Ag2HgGeTe2S2 [C2] by DFT (LDA) (remark: doubtful: it includes the strain energy of another functional's geometry) → Ag<sub>2</sub>HgGeTe<sub>4</sub>–Ag<sub>2</sub>HgGeS<sub>4</sub> mixing energy (I-4 endmembers as reference) 34.62 meV per atom